Calculated properties

| formula | system | functional | remark | E_t − E_V (+2/0, m-HfO2) [eV] | E_t − E_V (0/-2, m-HfO2) [eV] |
|---|---|---|---|---|---|
| oxygen vacancy with 2 incorporated hydrogen atoms near the interface of monoclinic HfO2(001) on amorphous SiO2 | 2.5 Å into the monoclinic HfO2 from interface 1 | TASK | one site in one model; the same calculation in HSE06 missed its lab check | 3.16 | 4.94 |